First-principles data

Calculations on a substitutional nitrogen impurity (N_O) in amorphous InGaZnO4 prepared by melt quenching at 270 K/ps (O site with Ga–O = 1.89 Å and Zn–O = 2.04, 2.04, 2.10 Å before defect formation) with DD-PBE0 (remark: a learned potential made the glass; not checked against measurements, and a related check on crystals missed; a single hole may be bound too weakly; one site in one model; may include the glass's own relaxation) yield a U_eff of -0.44 eV.